Simulation summary

trigonal ordered K₀.₅Na₀.₅CdSb in P-3m1, No. 164, barium at the potassium position (Ba(K)), 1-in-4 replacement by DFT-HSE06 → ΔE_sub -0.85 eV
orthorhombic WSnS₃Se(110) in Imm2, No. 44, film thickness 10.2 Å by DFT-r2SCAN → mean NN distance 2.411 angstrom, film thickness (nucleus to nucleus) 8.200 angstrom, minimum interatomic distance 2.257 angstrom